Calculated properties

compound	system	functional	remark	result
monoclinic HfO2(-111) hydroxylated to 2.3 bridged and 2.3 terminal OH groups/nm²	surface Hf atom (bonded to 6 O, and to O of the adsorbate; 1.6 Å below the adsorbate-free surface's top heavy atom; one of 2 alike) beside the adsorbed product of the step O-MoO2Cl* + H2O → O-MoO2(OH)* + HCl (earlier: MoO2Cl2 binds at O-H and loses Cl as HCl), areal coverage of 0.76 per square nanometer	PBEsol ΔSCF on r²SCAN+rVV10 geometries	its lab check passed, but had no case like this; its calibration, in a metal, may not carry over; the product may have lower forms; less sure for a transition metal in a compound	Hf 4f7/2 binding energy (referenced to the vacuum level of the adsorbate-free surface, calibrated to one measured line) 21.12 eV
α-cristobalite SiO2(101) surface with 4.9 single silanol groups per nm²	Hf atom (in C3H9HfO3; bonded to 3 O, and to 2 O of the surface) of the adsorbed product of the step O-H* + Hf(OMe)4 → O-Hf(OMe)3* + MeOH, areal coverage of 0.61 per square nanometer	PBEsol ΔSCF on r²SCAN+rVV10 geometries	its lab check passed, but had no case like this; its calibration, in a metal, may not carry over; the product may have lower forms; less sure for a transition metal in a compound	Hf 4f7/2 binding energy (referenced to the vacuum level of the adsorbate-free surface, calibrated to one measured line) 21.89 eV
adsorbate-free Mo(110)	Hf atom (bonded to 4 I, and to 4 Mo of the surface) of intact adsorbed HfI4, areal coverage of 0.89 per square nanometer	RPBE ΔSCF on r²SCAN+rVV10 geometries	its lab check passed, but had no case like this; partly dissociated, with a bond stretched by over 18%; its calibration, in a metal, may not carry over; less sure for a transition metal in a compound	Hf 4f7/2 core-electron binding energy (CEBE) from E_F on a scale anchored to one measured line 15.04 eV